Task: estimate the DFT-r2SCAN result for AgRhCa2 (P4/mmm, no. 123).
Answer: CIELAB lightness L* 82, CIELAB a* (+ red, − green) 1, CIELAB yellow-blue coordinate b* 4 and chroma in the CIE L*a*b* colour space 4

Q: What does DFT-r2SCAN give for PdNi2Sb6 (P-31m, no. 162)?
A: The CIELAB lightness L* is 86, the CIELAB a* (+ red, − green) is -2, the CIELAB yellow-blue coordinate b* is 0.00 and the chroma in the CIE L*a*b* colour space is 2.

Task: estimate the DFT-r2SCAN result for GaPdGe (F-43m, no. 216).
Answer: CIELAB lightness L* 80, CIELAB a* (+ red, − green) -1, CIELAB yellow-blue coordinate b* -8 and chroma in the CIE L*a*b* colour space 8

Q: What does DFT-r2SCAN give for Rh7Y3P2 (Cmmm, no. 65)?
A: The CIELAB lightness L* is 81, the CIELAB a* (+ red, − green) is 0.00, the CIELAB yellow-blue coordinate b* is 3 and the chroma in the CIE L*a*b* colour space is 3.